Calculated properties

When substitutional Ni on the In site at the P-core 30° Shockley partial in cubic indium phosphide (InP) (#216) (Burgers vector 1/6⟨112⟩, line along ⟨110⟩, glide plane (111), core structure: glide set, with its core atoms paired along the line, one defect per 16.7 Å of line) is calculated with r²SCAN, the d_NN(Ni) at the dislocation core, q = -1 is 2.27 Å, the Löwdin charge on Ni at the dislocation core in charge state -1 is 0.82 e, the Hirshfeld magnetic moment of Ni at the dislocation core in charge state -1 is 1.24 Bohr magnetons, the separation between the most favourable binding site and the centre of the dislocation core in charge state -1 is 2.1 Å and the excess Voronoi volume, in the undecorated dislocation core, of the lowest-energy site for defect charge -1 is 0.2 %.
When MgCp2 adsorbed on fluorinated wurtzite ZnO(10-10), with 11.9 F per nm² (coverage 0.75 per nm², reacted: split into MgC5H5 (on F and O) and C5H5 (on Zn), 5 Mg-C bonds opened) is calculated with rev-vdW-DF2//r²SCAN+rVV10 (remark: not checked against measurements; the surface is metastable, as it has a lower form; other products may be lower), the reactive adsorption energy relative to the gas-phase molecule (negative = exothermic) is -2.21 eV.
We ran rev-vdW-DF2 on Nb_3 on clean Si(100)-p(2×2) with buckled dimers (lowest-energy structure found, unreacted with the surface) (remark: the same calculation in r2SCAN+rVV10 missed its lab check; may include a change of the surface itself; an atom lies within the surface; the intact adatom is only metastable; a much lower form may have been missed; rests on an intact structure that is metastable against reacting with the surface; the flat form isn't level) and found that its island binding energy per atom with respect to well-separated adatoms (> 0 if bound) is 0.26 eV and its energy cost of splitting off one atom as an isolated adatom is 0.97 eV.
When an O atom (neighbours Ga at 1.85 Å (which has 4 O), In at 2.06 Å (5 O), In at 2.26 Å (5 O); 3.21 Å from the defect) at an O vacancy (charge 0; the missing O was bonded to 3 In and 1 Zn; nearest metals Zn at 1.7 Å, In at 1.8 Å, In at 2.6 Å, In at 3.1 Å and In at 3.3 Å) in a-InGaZnO₄ (cooling rate 3 K/ps) is calculated with r²SCAN with half a core hole (remark: such values missed their lab check; a learned potential made the glass), the O K-edge NEXAFS onset shift referenced to the same atom without the defect is -0.63 eV and the centre-of-gravity shift of the O K-edge absorption spectrum with respect to the same atom in the defect-free cell is -0.14 eV.
We ran HSE06 on a La–Y defect pair (La_Zr–Y_Zr) in ordered Hf₀.₅Zr₀.₅O₂ (#7) (polar orthorhombic phase, Hf and Zr in alternate (001) planes, charge -1, spin 1/2, about C1 symmetry, nucleus: Hf with 7 O at 2.03 to 2.29 Å, 4.04 Å from the atom with the most spin) (remark: this charge is never the stable one) and found that its spin-up minus spin-down electron count in the atom's Voronoi cell is 0.008 electrons, its spin-up minus spin-down p occupation in the atom's PAW sphere is 0.002 electrons and its integrated d spin density inside the atomic PAW sphere is 0.003 electrons.
We ran harmonic transition-state theory on RPBE//rev-vdW-DF2 on the loss of one Cl atom from adsorbed MoO₂Cl₂ to the Mo(110) surface, leaving MoO₂Cl* and Cl*, at a CO precoverage of 7.1 per nm² (1.12 nm² of surface per periodic cell) (remark: it may split as it lands; may be too fast, as any rise to the separated fragments isn't counted) and found that its log10 of the forward rate constant in s⁻¹ at 200 °C is 12.4, its log10 of the forward rate constant in s⁻¹ at 300 °C is 12.5 and its log10 of the forward rate constant in s⁻¹ at 400 °C is 12.5.
When InN (P63mc) with S on 2.78% of the N sites (8.9×10²⁰ cm⁻³) (periodic array of neutral dopants, at the undoped r2SCAN lattice, no spin-orbit coupling) is calculated with r²SCAN (remark: the same calculation in HSE06 missed its lab check), the Fermi level relative to the valence band maximum is 1.665 eV, the optical band gap widening is 1.756 eV, the optical effective mass of the conduction electrons is 0.426 m0 and the bare plasma frequency ω_p is 1.70 eV.
When the band of the O-H stretch of weakly hydrogen-bonded OH bonded to Hf and Si (one mode per cell) at the reacting site after the step O-H* + O-Hf(OH)3* → (O)2Hf(OH)2* + H2O (earlier: HfCl4 binds at O-H and loses Cl as HCl, then H2O replaces the grafted group's Cl with OH, releasing HCl (three times)) on amorphous SiO₂ with 4.1 OH/nm² (cell covering 1.5 square nanometres) is calculated with PBEsol (remark: one small patch, and a learned potential made the glass; the product may have lower forms), the average bond length for the stretching mode is 0.982 Å.
We ran r²SCAN+rVV10 on rescaled PBEsol geometries on a (211) slab of cubic tungsten (W) (#229) (unreconstructed surface) (remark: not checked against measurements) and found that its specific surface energy is 4.09 J m-2. Measurements on W (Im-3m) find a mean surface energy of 2.9 J/m² (crystal-vapour).
When a silicon vacancy close to the Si(001)/HfO₂ interface (1.6 Å into the Si from interface 2, the lower (001) face of Si against HfO2, at a site bonded to 4 Si) is calculated with r²SCAN (remark: one site in one model; one charge is only metastable; includes a wider rearrangement of the stack; a charge may be bound only by the small cell; the same calculation in HSE06 missed its lab check), the E_t − E_v (-1/-2), Si is 0.79 eV.
We ran RPBE on r²SCAN geometries on Y migration by the vacancy mechanism in NbC (Fm-3m) (on Nb's site, paired with a vacancy of Nb) (remark: the same calculation in r2SCAN missed its lab check; the ideal crystal is unstable in this method) and found that its diffusion activation energy at constant vacancy concentration is 4.74 eV.
We ran ωB97M(2) with measured sublimation enthalpies on the gas–solid reaction Pt(CH₂CHCH₂)₂(g) + H₂O₂(g) -> Pt(s) + 2 CH₂CCH₂(g) + 2 H₂O(g) (remark: the same calculation in ωB97M-V missed its lab check) and found that its ΔH(298 K) of reaction is -1.79 eV.
We ran RPBE//rev-vdW-DF2 on the reaction Co(CO)₃(NO)* → Co(CO)₂(NO)* + CO* on the Al/Co termination of CoAl(110) precovered by CH₃CH(CH₂)CH₃ at 2.2 per nm² (0.91 nm² of surface per periodic cell) (remark: any barrier to entering the layer is left out; the saddle is mainly another motion than the bond's breaking; the top lies below the separated reactants or products) and found that its apparent activation barrier, referenced to the gas-phase reactant is -0.77 eV.
We ran PBEsol on r²SCAN geometries on substitutional Ta on the Ru site in amorphous Ru₇₂B₂₈ (unweighted average over sites) (remark: not checked against measurements; a learned potential made the glass; some hops differ from the host atom's; only 2 sites gave a value; sites were chosen for an easy hop of the host's atom) and found that its energy gained on bringing a Ru vacancy from far away to a neighbouring site is 0.21 eV.
We ran LAK on r²SCAN geometries on a Ga atom (bonded to 6 O at 1.95 to 2.13 Å) in glassy Ga₂O₃ (no defects, quench #5) (remark: such values missed their lab check; a learned potential made the glass; the sign means little, as η is near 1) and found that its ⁷¹Ga quadrupole coupling constant (C_Q) is -3.9 MHz.
We ran HSE06 on Mo on the Ga site in gallium arsenide (GaAs) (total magnetization (μB): 2 for q = +1, 1 for q = 0) (remark: the spin is unsure) and found that its ΔQ (+1/0) is 1.10 amu^½ Å and its max. atomic displacement, +1/0 is 0.04 Å.